Within r²SCAN, a neutral Pd interstitial in Ba4PdSeI2 (P2/m) (32-atom cell, from the pure elements) (remark: doubtful) is found to have a formation enthalpy of -0.32 eV. Within PBEsol, a neutral Se-on-In antisite in In2TeSe (R-3m) (28-atom cell, from the pure elements) is found to have a formation enthalpy of 0.85 eV. Within PBEsol, the (112̄0) surface of rhombohedral cesium potassium mercury antimonide Cs₂K₂HgSb₂ (R3̄m) (t_film = 15.2 Å) is found to have a surface energy of 0.21 J/m². A Sn dopant on a Ga site (site 3 of 3) in orthorhombic intermetallic Y₄ZnGa₃ (Pmm2) (1 out of 12) was studied in r²SCAN, where its unit-cell parameter a equals 4.093 Å, its lattice parameter b equals 4.316 Å, its unit cell dimension c equals 10.95 Å, its average distance from the dopant site to its 2 nearest neighbors equals 2.728 Å and its relative change in volume per atom equals 1.023 %. Within AM05, the (100) surface of tetragonal intermetallic Nb₃Al₂ (P4/mbm) (t_film = 10.4 Å) (remark: doubtful: it includes the strain energy of another functional's geometry) is found to have a surface energy of 2.74 J/m². Within optB88-vdW, orthorhombic ordered Mg₀.₅Cd₀.₅Te (Pmn2₁) is found to have a mean atomic volume of 35.5 Å3/atom. Within HSE06, MoCu3Te4 (P-43m) is found to have a D(E) averaged from about 0.4 eV below to about 0.4 eV above EF of 0.592 states/eV per atom. Within r²SCAN, the (112̄0) surface of rhombohedral calcium metagermanate (R3̄) (t_film = 7.7 Å) is found to have a mean distance to the closest neighbouring atom of 1.925 Å, a film thickness (nucleus to nucleus) of 7.186 Å and a shortest interatomic contact of 1.750 Å. Within PBEsol, the (010) surface of orthorhombic magnesium cadmium sulfide MgCd₂S₃ (Cmc2₁) (t_film = 3.5 Å) is found to have a surface energy of 0.37 J/m². Within r²SCAN, a neutral Al vacancy (8-fold site) in Ni2AgAl3 (P4/mmm) (24-atom cell, from the pure elements) (remark: doubtful) is found to have a formation enthalpy of 2.67 eV. Within r2SCAN+D3(BJ), a neutral Se monovacancy (next to 1 Hf and 2 Sn) in monoclinic HfSn₃S₅Se₃ (Pm) (36-atom supercell) is found to have a calculated largest spacing between adjacent energy levels near the Fermi level of 0.683 eV and a calculated E_LUMO − E_HOMO of 0.000 eV. Within optPBE-vdW, trigonal Ta₄Nb₄CN₃ (P3m1) is found to have a D(E) averaged from about 0.4 eV below to about 0.4 eV above EF of 0.428 states/eV per atom.